PBEsol ΔSCF on r²SCAN geometries predicts that Ga on Si's site next to interstitial F in diamond cubic Si in Fd-3m (charge 0, atom: F with 1 Si at 1.66 Å and 1 Ga at 1.99 Å, part of the defect) (remark: such values missed their lab check, which had only other elements; one k-point can split like atoms by about 0.3 eV) has a ΔEB(F 1s) relative to F_i (q = +1) of -1.42 eV.
HSE06 ΔSCF on r²SCAN+rVV10 geometries gives an F atom (bonded to Si of the surface; accepting an H bond from N) of reacted XeF2 (split into Xe (with no bond to the surface), F (with no bond to the surface) and F (on Si)) on NH2- and NH-covered beta-phase Si3N4(0001) (6.0 and 6.0 per nm², respectively) (coverage 0.67 per nm²) (remark: not checked against measurements; other products may be lower) an EB(F 1s) − EB(F 1s, F bonded to Xe in XeF2 gas) of -1.64 eV.
r²SCAN ΔSCF on r²SCAN+rVV10 geometries gives an F atom (bonded to C; F-C 1.34 Å; one of 3 alike) of intact adsorbed hexafluoroacetylacetone (enol) on bare (0001)-oriented ruthenium surface (coverage 0.99 per nm²) (remark: not checked against measurements) a core-level F 1s binding-energy shift (relative to F bonded to C in gaseous Hhfac, 1.34 Å from its heavy neighbour, after adding the adsorbate-free surface's work function) of -1.95 eV, an initial-state part of the F 1s shift (relative to F bonded to C in gaseous Hhfac, 1.34 Å from its heavy neighbour, after adding the adsorbate-free surface's work function) of 0.27 eV and a final-state (screening) part of the F 1s shift (relative to F bonded to C in gaseous Hhfac, 1.34 Å from its heavy neighbour, after adding the adsorbate-free surface's work function) of -2.22 eV.
r²SCAN ΔSCF on r²SCAN+rVV10 geometries predicts that an F atom (bonded to Xe, and to Si of the surface) of intact adsorbed XeF2 on SiO2 (amorphous, dried, strained and exposed Si, free OH: 1.4/nm²) (coverage 0.69 per nm²) (remark: not checked against measurements; one small patch, and a learned potential made the glass; the surface is metastable, as it has a lower form; at best metastable, as a reacted form is lower; less sure, as electrons probably drifted into a level that the hole pulls down) has an EB(F 1s) − EB(F 1s, F bonded to Xe in XeF2 gas) of 1.48 eV and a screening term in ΔEB(F 1s) relative to Xe-bound F in XeF2(g) of -0.89 eV.